Q: What does DFT (r2SCAN) give for La6SnGe (P4/mmm)?
A: The Im ε_inter at ħω = 3 eV is 13 and the Im ε_inter at ħω = 5 eV is 6.8.

Q: What does DFT (r2SCAN) give for Pd6Ca2As2P3 (#139)?
A: The average imaginary part of the interband relative permittivity (800–2500 nm) is 24.

Q: What does DFT (r2SCAN) give for the 99Ru Mössbauer spectrum of Ru2DyP2 (#139)?
A: The Ru Mössbauer isomer shift with respect to ruthenium metal is -0.44 mm/s, the Ru quadrupole coupling constant is 0.03 mm/s, the ruthenium electric field gradient (Vzz) is 0.33 ×10²¹ V/m² and the ruthenium electric field gradient (EFG) asymmetry parameter is 0.00.

Q: What does DFT (r2SCAN) give for ordered Ba0.5Sr0.5BiO3 (#4)?
A: The elastic stiffness C11 is 179 GPa, the elastic stiffness C12 is 92.5 GPa, the elastic stiffness C13 is 80.3 GPa, the elastic stiffness C22 is 182 GPa, the elastic stiffness C23 is 74.8 GPa and the elastic stiffness C33 is 167 GPa.

Task: estimate the hybrid DFT (HSE06) result for SnCu2RbCl8 (#2).
Answer: computed Eg^dir 1.07 eV and computed Eg^SOC 1.01 eV

Task: estimate the r2SCAN+rVV10 result for SnCs3PSe7 (#2).
Answer: mean atomic volume 34.9 Å3/atom

Q: What does DFT (r2SCAN) give for Ni2AmGeP (#107)?
A: The average QTAIM atomic volume of Am is 19.5 Å3, the average QTAIM atomic volume of Ni is 12.3 Å3, the average QTAIM atomic volume of Ge is 16.5 Å3 and the average QTAIM atomic volume of P is 16.9 Å3.

Q: What does DFT (r2SCAN) give for GaY2LaN (#123)?
A: The shear modulus is 57.6 GPa, the Young's modulus is 141 GPa, the ν is 0.22, the crystallographic density Dx is 5.79 g/cm³, the bulk modulus under hydrostatic loading is 84.8 GPa and the A^U is 0.25.

Task: estimate the r2SCAN+rVV10 result for Nd12C6I17 (#15).
Answer: per-atom electron population of the occupied Nd(5d) states 2.1, per-atom electron population of the occupied C(2p) states 3.1, per-atom electron population of the occupied I(5p) states 5.3 and centroid of the occupied I 5p PDOS (E_VBM = 0) -3.93 eV

Q: What does DFT (r2SCAN) give for In3Pd4Sr2Ge (#115)?
A: The hyperbolic bandwidth is 0.00 eV and the average imaginary part of the interband relative permittivity (800–2500 nm) is 43.

Task: estimate the r2SCAN+rVV10 result for C34H22N6O14Zn4 (#2).
Answer: Pugh's ratio B/G 3.04, longitudinal sound velocity 5.14 km s⁻¹, speed of sound (transverse waves) 2.46 km s⁻¹, Debye sound velocity vD 2.77 km s⁻¹, Debye temperature 385 K and theoretical minimum κL 1.2 W/m-K

Q: What does r2SCAN+SOC give for Sr3PbC4O12 (#155)?
A: The valence-band spin-splitting energy is 0.00 meV, the spin-splitting energy ΔE (CB) is 36 meV and the spin-splitting coefficient α for conduction electrons is 0.19 eV Å.

Q: What does DFT (r2SCAN) give for AgCuCr4Se8 (F-43m)?
A: The elastic stiffness C11 is 101 GPa, the elastic stiffness C12 is 62.6 GPa and the elastic stiffness C44 is 24.3 GPa.

Task: estimate the DFT (r2SCAN) result for Ba4Zr3TiO12 (I4mm).
Answer: abs(CQ) for Ti 0.476 MHz and highest-frequency Ti NQR line 0.102 MHz

Q: What does DFT (r2SCAN) give for Mg2Au6Sn (C2/m)?
A: The Im ε_inter at ħω = 0.5 eV is 116, the Im ε_inter at ħω = 0.75 eV is 69, the Im ε_inter at ħω = 1 eV is 45, the Im ε_inter at ħω = 1.25 eV is 31, the Im ε_inter at ħω = 1.5 eV is 24 and the Im ε_inter at ħω = 2 eV is 16.

Task: estimate the DFT (r2SCAN) result for GaHf4C2 (#63).
Answer: average QTAIM atomic volume of Hf 14.2 Å3, average QTAIM atomic volume of Ga 23.7 Å3 and average QTAIM atomic volume of C 14.7 Å3